Ge(100)-(2×1) with one OH–H pair on every dimer, OH all on the same side of the row, recoil ejection of H from the surface, H recoil perpendicular to and away from the surface, outermost site, 1 H–O surface bond, cell area 1.28 nm², 0 K by r2SCAN molecular dynamics (remark: not checked against measurements) -> outward kinetic energy left to the H once it has escaped (estimated after a recoil of 5.664 eV) 0.18 eV, outward kinetic energy left to the H once it has escaped (estimated after a recoil of 6.978 eV) 1.71 eV
pristine (001) facet of m-HfO2, surface Hf atom (bonded to 5 O, and to Cl of the adsorbate; 0.7 Å below the adsorbate-free surface's top heavy atom) beside reacted TaCl5 (split into Cl4Ta (on Hf and O) and Cl (on Hf)), coverage = 0.95/nm2 by PBEsol ΔSCF on r2SCAN+rVV10 geometries (remark: its lab check passed, but had no case like this; the surface is metastable, as it has a lower form; its calibration, in a metal, may not carry over; other products may be lower; less sure for a transition metal in a compound) -> core-level Hf 4f7/2 binding energy (from the vacuum level of the adsorbate-free surface, calibrated to one measured line) 21.94 eV
amorphous ternary oxide containing gallium and zinc in a mole ratio of 1 to 1, O atom (bonded to 2 Ga and 1 Zn; 3.68 Å from the defect) at an O vacancy (charge +2; the missing O was bonded to 2 Ga and 1 Zn; nearest metals Ga at 1.9 Å, Zn at 2.0 Å, Ga at 2.7 Å, Ga at 3.3 Å and Zn at 3.4 Å) by LAK on r2SCAN geometries (remark: such values missed their lab check; a learned potential made the glass; the sign means little, as η is near 1) -> quadrupole coupling C_Q of ¹⁷O 4.49 MHz
2×1 reconstructed (001) surface of 3C-SiC covered with H, reaction Al(CH3)3(g) + H* → Al(CH3)2* + CH4(g) (exchange with a surface group; the two bonds swap partners) at a surface Si atom, 1.52 nm² supercell by transition-state theory on HSE06-D3(BJ)//r2SCAN+rVV10 (remark: not checked against measurements) -> log10 of the rate constant of crossing the barrier in s⁻¹ (from the adsorbed state, 1100 °C) 8.1, log10 of the rate constant of crossing the barrier in s⁻¹ (from the adsorbed state, 1350 °C) 8.9, log10 of the rate constant of crossing the barrier in s⁻¹ (from the adsorbed state, 1600 °C) 9.4
the reaction Ni(CH2CHCH2)(Cp)* → Ni(CH2CHCH2)* + (Cp)* on Ni/Si-terminated NiSi(111) precovered with 7.8 Ni per nm², 1.16 nm² cell by harmonic transition-state theory on r2SCAN+rVV10//rev-vdW-DF2 (remark: the same calculation in rev-vdW-DF2 missed its lab check on clean surfaces' barriers; an adsorbed state may be short-lived; only an estimate, as no saddle converged; may be too fast, as any rise to the separated fragments isn't counted) -> log10 of the forward rate constant in s⁻¹ (200 °C) 11.7, log10 of the forward rate constant in s⁻¹ (300 °C) 11.9, log10 of the forward rate constant in s⁻¹ (400 °C) 12.1
Ge-N cleavage by aqueous OH⁻ etchant on surface-oxidized Ge nitride (surface cluster model GeF3-NH2), 3 additional explicit water molecules, 1 M etchant, associative mechanism by r2SCAN-D4/SMD//B3LYP-D4 (remark: this method missed its lab check) -> Gibbs energy of the fourth transition state relative to the separated reactants (Ge-N breaks, 25 °C) -92.1 kJ/mol, Gibbs energy of the product complex relative to the separated reactants (25 °C) -120.4 kJ/mol
the gas-phase protolysis Ti(CH3)Cl3 + HN(CH3)2 → Ti(N(CH3)2)Cl3 + CH4 by CCSD(T)//ωB97X-D3(BJ) (remark: the same calculation in ωB97M-V missed its lab check on transition metals' reaction enthalpies) -> reaction enthalpy at 298 K -138.3 kJ/mol
subsurface N_i in ZrSi2(021) (Si termination), axes c < a < b, the most weakly bound atom of an adsorbed layer of 4.9 N atoms/nm² (3 per cell), with the others left on the surface, most stable site up to 2.58 Å deep by RPBE on rescaled rev-vdW-DF2 geometries (remark: the same calculation in rev-vdW-DF2 missed its lab check on pure metals) -> energy relative to N on the surface 0.18 eV